diamond cubic Si, Au–Se complex (Au(Si)–Se(Si)), charge +1, spin 1, about C3v symmetry, nucleus: Si with 4 Si at 2.35 to 2.36 Å, 5.84 Å from the atom with the most spin, mean of 3 alike by DD-PBE0 on HSE06 geometries (remark: the ground state is unsure; the isotropic part lacks core polarization) -> ²⁹Si isotropic hyperfine coupling constant -5.53 MHz, ²⁹Si anisotropic hyperfine parameter b (with A∥ = a + 2b) -1.47 MHz
α-Al₂O₃, C–Y complex (C(O)–Y(Al)), charge +1, spin 1/2, about C1 symmetry, nucleus: Al with 6 O at 1.84 to 1.97 Å, 2.88 Å from the atom with the most spin by DD-PBE0 on HSE06 geometries (remark: a lower, rearranged state exists; the isotropic part lacks core polarization) -> isotropic hyperfine parameter a for ²⁷Al 18.2 MHz, b(²⁷Al) = (A∥ − A_iso)/2 1.73 MHz
the reactant complex of the gas-phase protolysis MoO2(acac)2 + N2H4 → MoO2(NH2NH)(acac) + Hacac, singlet; Hacac: acetylacetone (enol), acac: acetylacetonate by PBE0-D3(BJ)//ωB97X-D3(BJ) (remark: not checked against measurements) -> H − H(separated reactants) at 298 K -33.5 kJ/mol
cyclohexa-1,3-diene on the Rh(100) surface, 1.82 nm² cell, chd: 1,3-cyclohexadiene by optB88-vdW//rev-vdW-DF2 (remark: not checked against measurements) -> average E_ads at 0.6 adsorbates/nm², negative for exothermic adsorption -2.61 eV, average E_ads at 1.7 adsorbates/nm², negative for exothermic adsorption -2.50 eV, average E_ads at 2.2 adsorbates/nm², negative for exothermic adsorption -2.44 eV, average E_ads at 2.8 adsorbates/nm², negative for exothermic adsorption -2.27 eV
Langmuir–Hinshelwood step NH₃* + F* → NH₂* + HF* on the (0001) surface of Ru precovered with 11.8 F per nm², 1.02 nm² cell by optB88-vdW//rev-vdW-DF2 (remark: the same calculation in rev-vdW-DF2 missed its lab check on clean surfaces' barriers) -> activation energy Ea (reference: reactants adsorbed separately) 1.62 eV
4H-SiC, Ni dopant on a Si site (Ni(Si)), 4H polytype, hexagonal (h) Si site, charge -2, 2 unpaired electrons, no free-carrier scattering, 1e20 defects/cm³, 300 K, relaxation-time approximation by PBEsol (partly with r2SCAN force constants) + T-matrix and Boltzmann transport (remark: the same calculation in r2SCAN missed its lab check on dopants that give free carriers; the defect's scattering is probably a little low; leaves out scattering by the defect's spin or reorientation; from a small supercell, whose images affect the defect strongly; the force constants are rough; sensitive to a small gap between the defect's levels) -> frequency at which the cumulative κL reaches 50% of its total 8.1 THz, mean free path below which phonons carry 50% of the heat 38 nm
V_O–2H complex near the o-HfO₂(100)/a-SiO₂ interface, 0.3 Å into the orthorhombic HfO2 from interface 1 by TASK (remark: one site in one model; the passivant doesn't stay bonded at the defect; includes a wider rearrangement of the stack; its depth differs with its charge; the same calculation in HSE06 missed its lab check) -> defect charge transition energy (+4/+2) above the valence band edge of orthorhombic HfO₂ 2.38 eV
amorphous Ga2O3, Ga atom (bonded to 5 O at 1.85 to 2.04 Å), defect-free, quenched sample 6 by r2SCAN with semicore states (remark: such values missed their lab check; a learned potential made the glass; the sign means little, as η is near 1) -> C_Q(⁷¹Ga) -33.6 MHz
oxygen interstitial (O_i) in amorphous Ga-Zn oxide with Ga:Zn = 5:1, at a site where it rests at charge 0 as a peroxide ion, with O bonded to Ga at 1.89 Å, and O bonded to Ga at 1.93 Å, Ga at 1.96 Å by r2SCAN (remark: a learned potential made the glass; not checked against measurements, and a related check on crystals missed; a single hole may be bound too weakly; one site in one model; a lower form of another sort isn't counted) -> trap depth Ec − Et (0/-) 0.84 eV, trap depth Ec − Et (-/2-) 1.73 eV, trap level Et − Ev (-/2-) 0.44 eV
amorphous InGaZnO4 (cooled at 3 K/ps), Ga atom (bonded to 5 O; 3.23 Å from the defect) at interstitial H (charge -1; as a hydroxyl; nearest metals Ga at 2.4 Å, Ga at 2.4 Å, Zn at 2.6 Å, Ga at 3.2 Å and Ga at 3.3 Å) by LAK on r2SCAN geometries (remark: such values missed their lab check; a learned potential made the glass; it may ionize in a larger cell; metals trap two of the electrons, and in HSE06 such forms are almost never as stable as charge +1; the sign means little, as η is near 1) -> C_Q(⁷¹Ga) -15.4 MHz
CoSi₂ in Fm-3m, #225, interstitial vanadium diffusion by RPBE on r2SCAN geometries (remark: not checked against measurements) -> migration energy for three-dimensional diffusion 3.07 eV, solution energy at the highest saddle point, relative to bulk V 2.26 eV
HfZrO₄ in Pc, #7, F–N complex (F(O)–N(O)), polar orthorhombic phase, Hf and Zr in alternate (001) planes, charge +1, spin 1/2, on the O site with 1 Hf and 2 Zr at a mean 2.11 Å and the O site with 2 Hf and 1 Zr at a mean 2.11 Å, about C1 symmetry, nucleus: Zr with 6 O at 2.03 to 2.30 Å and 1 N at 2.22 Å, 2.22 Å from the atom with the most spin by HSE06 (remark: this charge is never the stable one; the isotropic part is numerically unsure by about 3 MHz; the isotropic part lacks core polarization) -> ⁹¹Zr Fermi contact term A_iso 10.1 MHz
the gas-phase ligand exchange CrO2Cl2 + AlH(CH3)2 → CrH(O)2Cl + Al(CH3)2Cl by PW6B95-D3(BJ) on a saddle from the learned potential OrbMol-v2 (remark: not checked against measurements; DFT didn't confirm this saddle) -> relative electronic energy of the singlet TS for step 2 of 2 (separated reactants taken as zero) -104.8 kJ/mol
Ti-N bond breaking by aqueous NH₃ etchant on surface-oxidized Ti nitride (surface cluster model Ti(OH)₃-NHTi(OH)₃), 3 further explicit waters, etchant at 1 mol/L, a path on which the metal first binds the new group by ωB97M-V/SMD//B3LYP-D4 (remark: this method missed its lab check; includes the metal's uptake of water; the metal may hold too few waters; forms with a further bridge, which can be much lower, were left out) -> complexation free energy at 25 °C (reactant complex minus separated reactants) -32.1 kJ/mol, Gibbs free energy of the first transition state (Ti-N bond formation) relative to the separated reactants at 25 °C -7.3 kJ/mol, Gibbs energy with respect to the infinitely separated reactants of the intermediate with the bond intact and a new group other than water coordinated to the metal at 25 °C -33.9 kJ/mol, Gibbs energy ΔG of the post-reactive complex relative to the reactants at infinite separation (25 °C) -86.1 kJ/mol
dimerized Si₀.₅Ge₀.₅(100)-(2×1) with all dimer atoms singly capped by hydrogen, etch step (*Si)Ge(OH)3 + H2O(g) + H2O(g) → *SiH + Ge(OH)4(g) + H2O(g) (H2O breaking the last Ge-Si back bond, with a second H2O as the proton's relay; once the site has reacted with 2 H2O), at the Ge that starts bonded to O at 1.78, O at 1.79, O at 1.80 and Si at 2.39 Å, whose 2.39 Å bond breaks, 1.22 nm² cell by r2SCAN+rVV10 (remark: this method missed its lab check on barriers; a lower path may exist; one random arrangement of the alloy) -> forward barrier from the adsorbed state 1.94 eV, barrier height relative to the separated reactants 0.82 eV, overall reaction barrier, taken as the greatest climb from any state to a later one on the energy profile including desorption 1.94 eV
Sb₂Te₃, PKA on the Te sublattice, tetradymite structure, bonded to 6 Sb, 140-atom cell at 0 K, at r2SCAN+rVV10's lattice, kicked along [-0.35 1 -0.65 0.03], 36° from pointing at a bonded neighbour, on a line that passes 0.9 Å from the Te atom 4.2 Å ahead, one trajectory after a recoil of 10.9 eV by RPBE on r2SCAN geometries (remark: not checked against measurements) -> trajectory's peak potential energy above that of the defect-free crystal 7.35 eV
baddeleyite-type HfO₂, Zr–F complex (Zr(Hf)–Fᵢ), charge -1 by r2SCAN -> average Bader charge of 2 O atoms 3.0 Å from the defect center -1.29 e, Bader charge of one O atom 3.1 Å from the defect center -1.35 e, Bader charge of one Hf atom 3.2 Å from the defect center 2.67 e, Bader charge of one O atom 3.2 Å from the defect center -1.34 e, Bader charge of one O atom 3.3 Å from the defect center -1.33 e, Bader charge of one O atom 3.4 Å from the defect center -1.36 e
AlN(10-10) fully covered with Al–NH₂ and N–H groups (one adsorbate per top-layer Al or N), band of the N-H stretch of NH bonded to three Al (one mode per cell) at the reacting site after the step N-H* + N-Hf(NH2)3* → (N)2Hf(NH2)2* + NH3 (earlier: HfCl4 binds at N-H and loses Cl as HCl, then NH3 replaces the grafted group's Cl with NH2, releasing HCl (three times)), 0.9 nm² cell by PBEsol (remark: not checked against measurements; the product may have lower forms; rough, from few k-points) -> infrared intensity per cell, sum of the two in-plane polarizations 41 km/mol
glassy La₂Si₂O₇, reaction Si-O + H2 → Si-H + H-O of one molecule with one Si-O bond, at one 1.59 Å bond picked for a low transition state, with the attacked Si bonded to 4 O, and the leaving O to 1 Si and 2 La at angles of 94° and 114° to the bond, at the transition state by r2SCAN+rVV10 (remark: a learned potential made the glass; other bonds change too; the attacked bond doesn't fully break) -> imaginary vibrational frequency with the remaining glass atoms frozen 106 1/cm, Si–O distance (attacked atom to leaving atom) 1.65 Å, Si–H distance (attacked atom to the molecule's attacking atom) 2.56 Å, H(attacking)–H(transferred) distance 1.64 Å, distance between the leaving O and the transferred H 1.00 Å
Ge(111), with one H on each top Ge atom, etch step (*Ge)SiH2(OH) → *GeH + SiH(OH)(g) (SiH(OH) leaving), 1.25 nm² cell by RPBE//r2SCAN+rVV10 (remark: r2SCAN+rVV10 missed its lab check on barriers; the saddle covers only part of the step) -> kinetic barrier 1.98 eV, overall reaction barrier, taken as the greatest climb from any state to a later one on the energy profile including desorption 1.98 eV
near-interface N_O plus H in an a-HfO₂/a-InGaZn₄O₇ stack, 2.7 Å into the amorphous InGaZn4O7 from interface 1 by r2SCAN (remark: one site in one model; includes a wider rearrangement of the stack; an unsure charge correction; its depth differs with its charge; the passivant doesn't stay bonded at the defect; not checked against measurements) -> Eb (positive if bound) vs. interstitial H 5.8 Å into amorphous InGaZn₄O₇, EF at the valence band maximum of amorphous InGaZn₄O₇ 0.19 eV, binding energy (positive if bound) relative to interstitial H 5.8 Å into the amorphous InGaZn₄O₇, Fermi level at mid-gap of amorphous InGaZn₄O₇ 0.46 eV
a-In-Ga-O (cation ratio In:Ga = 1:5), O atom (bonded to 1 In and 3 Ga; to 1 In and 2 Ga without the defect; 3.80 Å from the defect) at an O vacancy (charge 0; the missing O was bonded to 4 Ga; nearest metals Ga at 1.5 Å, Ga at 2.0 Å, Ga at 2.3 Å, Ga at 2.4 Å and Ga at 3.3 Å) by HSE06 on r2SCAN geometries (remark: such values missed their lab check; a learned potential made the glass) -> ¹⁷O quadrupolar coupling constant C_Q 2.00 MHz
gaseous AlH(OEt), name: ethoxohydridoaluminium by binary-encounter-Bethe (BEB) theory on G0W0 levels//ωB97X-D3(BJ) (remark: not checked against measurements) -> total cross section for ionization by electron impact at 50 eV 10.9 Å², total cross section for ionization by electron impact at 70 eV 11.3 Å², total cross section for ionization by electron impact at 100 eV 10.9 Å², total cross section for ionization by electron impact at 200 eV 8.53 Å², total cross section for ionization by electron impact at 500 eV 4.96 Å², total cross section for ionization by electron impact at 1000 eV 2.99 Å²
reaction Ni(tmeda)Cl2(g) + 6 [AlH(CH3)2]2(g) → NiAl3(s) + 7 Al(CH3)3(g) + 2 Al(CH3)2Cl(g) + CH3N(CH3)CH2CH2NCH2(g) + 13/2 H2(g), tmeda: tetramethylethylenediamine by RPBE//rev-vdW-DF2 (remark: this method missed its lab check, putting depositions too far uphill) -> ΔE_rxn (electronic) 0.39 eV, free energy change of the reaction at 200 °C, 1 bar of each gas -7.25 eV, free energy change of the reaction at 300 °C, 1 bar of each gas -8.68 eV, free energy change of the reaction at 400 °C, 1 bar of each gas -10.11 eV
CH₃C(CH₂)NCH₂* dissociation to CH₃C(CH₂)NCH* and H* on NiSi(010) with mixed Ni/Si termination (indexed with b < a < c) by optB88-vdW//rev-vdW-DF2 (remark: not checked against measurements) -> ΔrE for separately adsorbed species 0.59 eV
atomic H adsorbed on Mo(110) precovered with 2.3 acac per nm², 1.75 nm² cell, acac: acetylacetonate by rev-vdW-DF2 (remark: the layer has a lower arrangement that the search missed) -> closest H(ads)–Mo(surf) contact 1.89 Å
amorphous HfO₂ film on amorphous InGa₃Zn₂O₈, Hf atom (bonded to 6 O at 2.01 to 2.25 Å and 1 F at 2.20 Å; bonded to the added F; 0.2 Å into the amorphous HfO2 from the interface) at an O vacancy with added 2 F (charge +2; 1.5 Å into the amorphous HfO2 from the interface) in a stack by PBEsol ΔSCF on HSE06 geometries (remark: atoms' shifts narrowly missed their lab check; one small model of the interface; includes a wider rearrangement of the stack; the frozen core made Hf's shifts 21% too large in test molecules) -> EB − ⟨EB⟩ for Hf 4f (average taken inside the amorphous HfO₂ without the defect) -0.10 eV, initial-state part of ΔEB(Hf 4f) w.r.t. the mean EB of interior sites in amorphous HfO₂ with the defect absent -0.17 eV, core-hole relaxation contribution to the Hf 4f chemical shift vs. the defect-free a-HfO₂ interior average 0.07 eV
amorphous mixed oxide of indium, gallium and zinc in the atomic proportions 3:1:2, Ga atom (bonded to 5 O; 3.53 Å from the defect) at interstitial H (charge -1; as a hydroxyl; nearest metals Ga at 2.3 Å, Zn at 2.5 Å, In at 2.6 Å, In at 2.8 Å and Zn at 2.8 Å) by LAK on r2SCAN geometries (remark: such values missed their lab check; a learned potential made the glass; it may ionize in a larger cell; metals trap two of the electrons, and in HSE06 such forms are almost never as stable as charge +1; the sign means little, as η is near 1) -> C_Q(⁷¹Ga) -9.8 MHz
CH₃CNCH₃(ads) → CH₃N(ads) + CH₃C(ads) on NiAl(100) with Al termination by rev-vdW-DF2 (remark: this method missed its lab check) -> activation energy from the adsorbed reactant 0.95 eV
hexagonal GeO₂, Ti dopant on a Ge site (Ti(Ge)), net spin 1 μB at charge +1 and 0 μB at charge 0 by HSE06 (remark: the same atoms are lower as another defect; from an extrapolated curve; such barriers missed their lab check, and real ones can be far lower) -> classical hole-capture energy barrier from the crossing of the configuration-coordinate curves, initial charge 0 0.17 eV, activation barrier for capture of a hole at charge 0, Marcus model 0.19 eV
hydroxylated rutile SnO₂(110) with 4.7 terminal and 4.7 bridging OH per nm², O atom (in CH3O3S; bonded to S; accepting an H bond from O; one of 2 alike) of the adsorbed product of the step OH* + MeSO3H → O3SMe* + H2O, coverage 0.78 per nm² by PBEsol ΔSCF on r2SCAN+rVV10 geometries (remark: its lab check passed, but had no case like this; the product may have lower forms) -> O 1s core-level binding energy (CLBE, from the surface's pre-adsorption vacuum level, aligned to one measured peak) 536.99 eV, O 1s binding energy shift relative to the substrate peak 1.05 eV
bare W(110), surface W atom (bonded to H and 10 W, and to B of the adsorbate; level with the adsorbate-free surface's top heavy atom; one of 2 alike) beside the adsorbed product of the step B2H6 → H* + B2H5* (B2H6 dissociates at its B-H bond), coverage 0.88 per nm² by RPBE ΔSCF on r2SCAN+rVV10 geometries (remark: its lab check passed, but had no case like this; the product may have lower forms) -> W 4f7/2 core-level binding energy relative to EF (calibrated against one experimental peak) 31.19 eV, W 4f7/2 binding energy shift relative to the substrate peak -0.20 eV